Computed values

We ran DFT-r2SCAN on GdZnGa in #194 and found that its total magnetic moment per atom is 2.47 μ_B/atom. We ran r²SCAN with the coupling to phonons on Ca3Al2GeAs in #44 (spin-orbit: if heavy) and found that its Sommerfeld constant from r2SCAN with any spin-orbit coupling correction included is 18.05 mJ/(mol K²).